- monoclinic SnGeSb4Se8 [Cm], 2D sheet, 1 ML: PBE+D3(BJ) (remark: doubtful) CBM depth below vacuum 5.37 eV
- orthorhombic Pb3SnO4 (lead tin oxide) [Pmm2], 2D sheet, 2-layer slab: DFT (PBE) (remark: doubtful) CBM depth below vacuum 3.23 eV
- HfSSe, 2D sheet: PW91 CBM depth below vacuum 5.05 eV
- trigonal B3As2Sb(11-20) surface [P3m1], 3.5 Å thin film: HSEsol CBM depth below vacuum 3.88 eV
- antifluorite Li2Se(110) surface [Fm-3m], 17.0 Å thin film: r2SCAN meta-GGA CBM depth below vacuum 1.86 eV
- As2Te3, neutral Te vacancy (site 2 of 2) in a sheet, 30-atom cell: HSE06@PBE CBM depth below vacuum 3.61 eV
- orthorhombic ordered Ba0.2Sr0.8O(010) surface [Immm], 5.2 Å thin film: DFT (PBE) CBM depth below vacuum 1.07 eV
- Sn3S2TeSe3, 2D sheet: DFT (PBEsol) (remark: doubtful) CBM depth below vacuum 5.43 eV
- In3P2Sb [Imm2], (010) surface, 13.1 Å film: PBE+D4 CBM depth below vacuum 4.15 eV
- tetragonal SnGeSeTe(110) surface [P4mm], 5.9 Å thin film: TPSS CBM depth below vacuum 3.26 eV
- monoclinic InBi2SbS2Te4 [Pm], 2D sheet, 2-layer slab: vdW-DF-cx (remark: doubtful) CBM depth below vacuum 4.55 eV
- Mg3ZnO4 [C2/m], (010) surface, 7.6 Å film: DFT (PBE) CBM depth below vacuum 3.36 eV
- Al6P2As3Sb [Cm], (010) surface, 12.1 Å film: r2SCAN meta-GGA CBM depth below vacuum 3.73 eV
- orthorhombic Li2TaNbO6 (lithium tantalum niobium oxide) [Amm2], (010) face, 13.1 Å thin film: DFT (PBE) CBM depth below vacuum 4.16 eV
- cubic GeTe(100) surface, 6.0 Å thin film: PBE+rVV10L CBM depth below vacuum 3.39 eV; vs measured: GeTe (R3m): electron affinity 4.2 eV (2e+20 carriers per cm³, from Al-Al2O3-GeTe junction, tunnelling)
- chalcopyrite GaAgTe2(110) surface, 6.7 Å thin film: DFT-LDA CBM depth below vacuum 4.68 eV
- rhombohedral GaInPSb(11-20) surface [R3m], 4.3 Å thin film: DFT (PBE) CBM depth below vacuum 3.67 eV
- rhombohedral BiSnSbTe4 [R3m], 2D sheet, 2-layer slab: rev-vdW-DF2 (remark: doubtful) CBM depth below vacuum 4.61 eV
- Sr2HfSnO6 [I4/m], (100) surface, 8.5 Å film: DFT (PBEsol) CBM depth below vacuum 3.53 eV
- tetragonal ordered Mg0.5Cd0.5O(110) surface [P4/mmm], 11.5 Å thin film: PW91 CBM depth below vacuum 3.86 eV
- rock-salt MgS [Fm-3m], (110) surface, 5.5 Å film: PBE+D3(BJ) CBM depth below vacuum 4.24 eV
- monoclinic ordered SnS1.5Se0.5 [Cm], 2D sheet, 2-layer slab: HSE06@PBE (remark: doubtful) CBM depth below vacuum 4.93 eV
- LuTaO4 [P2/c], (001) surface, 7.9 Å film: DFT (PBE) CBM depth below vacuum 3.15 eV
- Ge3Si [P3m1], (11-20) surface, 7.9 Å film, hydrogen-capped: DFT (PBE) CBM depth below vacuum 3.27 eV